CoSi2 (cobalt disilicide) (Fm-3m), He interstitial defect (He_i), energetically preferred site, He with 8 Si and 6 Co neighbors
functional: r2SCAN meta-GGA
closest He-Si contact: 2.34 angstrom
closest He-Co contact: 2.67 angstrom
separation of the helium atom from the closest ideal He-neighboring silicon lattice site: 2.30 angstrom

CoSi (cobalt monosilicide) (P213), He interstitial defect (He_i), another low-energy site, He with 3 Si and 4 Co neighbors, 1.66 Å from the nearest ideal Si lattice position
functional: r2SCAN meta-GGA
closest He-Si contact: 1.88 angstrom
closest He-Co contact: 2.09 angstrom